AuZn₅ (010) in P2₁/m, monoclinic, thickness t = 12.0 Å by PBEsol => specific surface energy 1.07 J m-2
Hf2RuPdBi2 in I-42d, (010) surface, 9.0 Å film by r2SCAN (remark: doubtful: it includes the strain energy of another functional's geometry) => specific surface energy 1.37 J m-2